Computed values

r²SCAN+rVV10 run on NiLaGe (P4/nmm) finished: cell volume per atom = 20.6 A^3/atom
vdW-DF-cx run on ScHF (R-3m) finished: cell volume per atom = 11.3 A^3/atom
r²SCAN+rVV10 run on PtLaH (Cmcm) finished: cell volume per atom = 17.4 A^3/atom
PBE run on Sr2YO6As (Cmc21) finished: cell volume per atom = 16.2 A^3/atom